DFT results

With rev-vdW-DF2, we obtain for CH$_{3}$C(CH$_{2}$)CH$_{2}$ adsorbed on the nitrogen-terminated (10$\bar{1}$1) face of epsilon-phase TaN a nearest surface Ta distance from adsorbate C of 2.21 Å, a nearest surface Ta distance from adsorbate H of 2.23 Å and a longest C-C bond length in the adsorbate of 1.52 Å.